Within r²SCAN, Sc2Zr3Sb3 (P63/mcm) is found to have an E_f of -0.80 eV atom⁻¹.

BaCaMo2O8 (C2/c) was studied in HSE06, where its total magnetic moment per atom equals 0.00 μB/atom.